Calculated properties

compound & system & theory & remark & shortest bond length O-O [Å] & longest bond length O-O [Å] & height above the adsorbate-free surface's top heavy atom [Å] \\
\hline
α-cristobalite SiO2(101) with 4.9 Si-CH3 per nm² & O atom (in O3; bonded to 2 O) of reacted O3 (turned into CH3O3 (with CH3 from the slab, on Si)), coverage 0.61 per nm² & r2SCAN+rVV10 & other products may be lower & 1.42 & 1.46 & -0.2 \\